Calculated properties

Mn3PtZn4 (Cmmm, no. 65), AFM, alternating (100) planes / DFT (PBE) / near-Fermi-level density of states (DOS, window half-width ≈ 0.4 eV) 0.620 states/eV per atom / maximum local spin moment 3.402 μ_B
Nb8Al2C3N3 (P-3m1) / DFT (PBEsol) / near-Fermi-level density of states (DOS, window half-width ≈ 0.4 eV) 0.400 states/eV per atom
Co2Al5 (P63/mmc) / vdW-DF-cx / near-Fermi-level density of states (DOS, window half-width ≈ 0.4 eV) 0.282 states/eV per atom
MnP-type PdSi / DFT (r2SCAN) / near-Fermi-level density of states (DOS, window half-width ≈ 0.4 eV) 0.258 states/eV per atom
Zr3CN2 (C2/m, no. 12) / rSCAN / near-Fermi-level density of states (DOS, window half-width ≈ 0.4 eV) 0.263 states/eV per atom
Hf3Nb2Se8Te2 (P3m1, no. 156) / PBE+D3(BJ) / near-Fermi-level density of states (DOS, window half-width ≈ 0.4 eV) 0.411 states/eV per atom
Ag5CuSn2 (Pm, no. 6), uniaxially strained by +2% along [010] / DFT (r2SCAN) / near-Fermi-level density of states (DOS, window half-width ≈ 0.4 eV) 0.263 states/eV per atom / uniaxial tensile stress (negative in compression) 1.346 GPa
Fe (I4/mmm, no. 139), uniaxially strained by +0.8% along [100] / DFT (PBEsol) / near-Fermi-level density of states (DOS, window half-width ≈ 0.4 eV) 1.345 states/eV per atom / maximum local spin moment 1.569 μ_B [experiment: unstrained Fe (γ, Fm-3m): ordered moment = 0.7 μB (for Fe, neutron diffraction)]
MnNi2Sb (P4/mmm, no. 123), 33% unlike-species pairs, P4/mmm ordering / DFT (PBEsol) / near-Fermi-level density of states (DOS, window half-width ≈ 0.4 eV) 0.620 states/eV per atom / spin polarization ratio near the Fermi energy 4.00 % / maximum local spin moment 3.233 μ_B
Y2CoZn4Pb4 (Pmm2, no. 25) / DFT (PBEsol) / near-Fermi-level density of states (DOS, window half-width ≈ 0.4 eV) 0.503 states/eV per atom
NbW2MoSe8 (Pmm2, no. 25), -2.25% (010) biaxial strain, out-of-plane dimension fixed / GFN1-xTB (tight binding) / near-Fermi-level density of states (DOS, window half-width ≈ 0.4 eV) 0.316 states/eV per atom / E(ε) − E(0) 10.49 meV per atom / avg. in-plane stress (+ = tension) -4.173 GPa
Mo2HfTiO8 (Immm, no. 71) / DFT (PBE) / near-Fermi-level density of states (DOS, window half-width ≈ 0.4 eV) 0.417 states/eV per atom / spin polarization ratio near the Fermi energy 71.37 % / maximum local spin moment 1.497 μ_B
W3TlO9 (P6mm), -3.6% biaxial strain in the (10-10) plane, other dimensions held / DFT (PBE) / near-Fermi-level density of states (DOS, window half-width ≈ 0.4 eV) 0.137 states/eV per atom / avg. in-plane stress (+ = tension) -20.61 GPa
spinel Mg2VO4, AFM, alternating (001) planes / PBEsol+U (remark: doubtful: the average over energy may be far from the value at the Fermi level itself, and can even change the other way) / near-Fermi-level density of states (DOS, window half-width ≈ 0.4 eV) 0.376 states/eV per atom
Fe2Ga (Cmmm, no. 65) / LAK / near-Fermi-level density of states (DOS, window half-width ≈ 0.4 eV) 0.354 states/eV per atom / maximum local spin moment 2.619 μ_B
RuIrCo (P3m1, no. 156), at 3 gigapascals / DFT (PBEsol) / near-Fermi-level density of states (DOS, window half-width ≈ 0.4 eV) 1.192 states/eV per atom / maximum local spin moment 1.302 μ_B
Fe3AlH (Pm-3m, no. 221), non-spin-polarized / DFT (PBE) / near-Fermi-level density of states (DOS, window half-width ≈ 0.4 eV) 1.712 states/eV per atom
Ta3V7Ge6 (P-62m, no. 189), biaxial ε_∥ = +1.5%, (10-10) plane / DFT (PBEsol) / near-Fermi-level density of states (DOS, window half-width ≈ 0.4 eV) 0.744 states/eV per atom / E(ε) − E(0) 7.278 meV per atom / avg. in-plane stress (+ = tension) 5.421 GPa
WMoSe2Te2 (P21/m), +1.5% uniaxial strain along [100] / DFT (LDA) / near-Fermi-level density of states (DOS, window half-width ≈ 0.4 eV) 0.346 states/eV per atom
Ni11Ge2Se4 (P4mm), -1.2% biaxial strain in the (001) plane / rev-vdW-DF2 / near-Fermi-level density of states (DOS, window half-width ≈ 0.4 eV) 0.674 states/eV per atom / E(ε) − E(0) 2.354 meV per atom / avg. in-plane stress (+ = tension) -2.352 GPa
TiHfCN (Pm, no. 6), uniaxial ε_[001] = +1.6%, ε_⊥ = 0 / LAK / near-Fermi-level density of states (DOS, window half-width ≈ 0.4 eV) 0.287 states/eV per atom
TiP (P-6m2) / DFT (LDA) / near-Fermi-level density of states (DOS, window half-width ≈ 0.4 eV) 0.988 states/eV per atom / spin polarization ratio near the Fermi energy 0.28 % / maximum local spin moment 0.408 μ_B / total-energy difference E − E_P63/mmc 88.28 meV per atom
Pd2TeSe3 (Pc, no. 7), biaxial ε_∥ = -3%, (001) plane / r²SCAN+rVV10 / near-Fermi-level density of states (DOS, window half-width ≈ 0.4 eV) 0.479 states/eV per atom
NbSSe (P-6m2, no. 187) / PBE+D3(BJ) (remark: doubtful) / near-Fermi-level density of states (DOS, window half-width ≈ 0.4 eV) 0.694 states/eV per atom